DFT results

BEEF-vdW gives Mn<sub>3</sub>NiSn<sub>8</sub> (P422) (remark: not the ground state; doubtful: it includes the strain energy of another functional's geometry) a ΔE<sub>mix</sub> vs. I4/mcm NiSn<sub>2</sub> and I4/mcm MnSn<sub>2</sub> of 19.90 meV/atom.